crystal & symmetry & method & mean density of states in a window of roughly ±0.2 eV centred on E$_{F}$ [states/eV per atom] \\
\hline
HfMoSi & Ima2 & WC & 0.562 \\